InGaZnO₄ (amorphous, quench rate = 270 K/ps), O atom (bonded to 2 In, 1 Ga and 1 Zn; 2.59 Å from the defect) at an O vacancy holding one H (charge +1; as H on metal; the missing O was bonded to 2 In and 2 Zn; nearest metals Zn at 1.8 Å, Zn at 1.8 Å, In at 2.6 Å, In at 2.7 Å and Ga at 2.8 Å) by r²SCAN (remark: not checked against measurements; a learned potential made the glass; without the cell's charged background, about 0.2 eV higher per unit of positive charge; with the core hole its sign may differ) → O 1s binding energy shift in the initial-state approximation, relative to the O mean in the pristine film -0.03 eV, defect-induced initial-state shift in the O 1s binding energy of the same atom 0.24 eV
amorphous In-Zn-O with In:Zn = 1:1, O atom (bonded to 2 In and 1 Zn; 3.37 Å from the defect) at an O vacancy holding one H (charge -1; as H on metal; the missing O was bonded to 3 In and 1 Zn; nearest metals In at 1.7 Å, In at 2.3 Å, In at 2.5 Å, In at 2.5 Å and Zn at 3.5 Å) by r²SCAN (remark: not checked against measurements; a learned potential made the glass; it may ionize in a larger cell; metals trap two of the electrons, and in HSE06 such forms are almost never as stable as charge +1; without the cell's charged background, about 0.2 eV higher per unit of positive charge; with the core hole its sign may differ) → O 1s binding energy shift in the initial-state approximation, relative to the O mean in the pristine film 0.12 eV, defect-induced initial-state shift in the O 1s binding energy of the same atom -0.18 eV
amorphous In-Ga oxide (In:Ga = 1:5), O atom (bonded to 1 In and 2 Ga; 3.09 Å from the defect) at interstitial H (charge -1; as a hydroxyl; nearest metals Ga at 2.5 Å, Ga at 2.5 Å, Ga at 2.7 Å, Ga at 3.0 Å and Ga at 3.1 Å) by r²SCAN (remark: not checked against measurements; a learned potential made the glass; metals trap two of the electrons, and in HSE06 such forms are almost never as stable as charge +1; includes a lasting rearrangement of the glass; without the cell's charged background, about 0.2 eV higher per unit of positive charge; with the core hole its sign may differ) → O 1s binding energy shift in the initial-state approximation, relative to the O mean in the pristine film -0.07 eV, defect-induced initial-state shift in the O 1s binding energy of the same atom -0.01 eV
amorphous In2O3, O atom (of a hydroxyl; neighbours In at 2.21 Å (which has 5 O), In at 2.22 Å (5 O), In at 2.28 Å (5 O); H at 0.972 Å; 0.97 Å from the defect) at an O vacancy holding two H (charge +2; as one H on metal and a hydroxyl; the missing O was bonded to 4 In; nearest metals In at 2.1 Å, In at 2.5 Å, In at 2.8 Å, In at 2.9 Å and In at 3.5 Å) by r²SCAN (remark: not checked against measurements; a learned potential made the glass; without the cell's charged background, about 0.2 eV higher per unit of positive charge; with the core hole its sign may differ) → O 1s binding energy shift in the initial-state approximation, relative to the O mean in the pristine film 1.77 eV, defect-induced initial-state shift in the O 1s binding energy of the same atom 1.81 eV
amorphous 2:1:1 indium-gallium-zinc oxide, O atom (bonded to 3 In and 1 Ga; 3.88 Å from the defect) at interstitial H (charge +1; as a hydroxyl; nearest metals Ga at 2.5 Å, In at 2.6 Å, In at 2.6 Å, Zn at 2.8 Å and In at 2.9 Å) by r²SCAN (remark: not checked against measurements; a learned potential made the glass; without the cell's charged background, about 0.2 eV higher per unit of positive charge; with the core hole its sign may differ) → O 1s binding energy shift in the initial-state approximation, relative to the O mean in the pristine film 0.67 eV, defect-induced initial-state shift in the O 1s binding energy of the same atom 0.15 eV
Ga₂O₃ (amorphous), O atom (bonded to 3 Ga; 2.80 Å from the defect) at an O vacancy holding one H (charge +1; as H on metal; the missing O was bonded to 3 Ga; nearest metals Ga at 1.9 Å, Ga at 2.2 Å, Ga at 2.3 Å, Ga at 3.3 Å and Ga at 3.7 Å) by r²SCAN (remark: not checked against measurements; a learned potential made the glass; without the cell's charged background, about 0.2 eV higher per unit of positive charge; with the core hole its sign may differ) → O 1s binding energy shift in the initial-state approximation, relative to the O mean in the pristine film 1.27 eV, defect-induced initial-state shift in the O 1s binding energy of the same atom 0.37 eV
amorphous In-Ga oxide (In:Ga = 3:1), O vacancy holding one H (charge -1; with two electrons trapped on metals) by r²SCAN (remark: not checked against measurements; a learned potential made the glass; without the cell's charged background, about 0.2 eV higher per unit of positive charge; with the core hole its sign may differ; most sites may ionize in a larger cell; some sites include a lasting rearrangement of the glass; most sites are probably less stable than at charge +1) → initial-state O 1s binding energy shift (averaged over O atoms within 4 Å of the defect, relative to the same atoms in the defect-free structure, mean of 9 sites) -0.07 eV, initial-state O 1s binding energy shift (averaged over O atoms within 4 Å of the defect, relative to the same atoms in the defect-free structure, minimum of 9 sites) -0.23 eV, ΔBE(O 1s) (initial state, with defect minus without for the same atoms, mean over O at r ≤ 4 Å from the defect, max over 9 sites) 0.26 eV
amorphous In-Ga-Zn oxide (In:Ga:Zn = 5:1:6), O atom (bonded to 1 In and 2 Zn; 3.20 Å from the defect) at interstitial H (charge -1; as a hydroxyl; nearest metals Zn at 2.4 Å, Ga at 2.5 Å, Zn at 2.6 Å, In at 2.8 Å and In at 3.0 Å) by r²SCAN (remark: not checked against measurements; a learned potential made the glass; it may ionize in a larger cell; metals trap two of the electrons, and in HSE06 such forms are almost never as stable as charge +1; without the cell's charged background, about 0.2 eV higher per unit of positive charge; with the core hole its sign may differ) → O 1s binding energy shift in the initial-state approximation, relative to the O mean in the pristine film -0.23 eV, defect-induced initial-state shift in the O 1s binding energy of the same atom -0.10 eV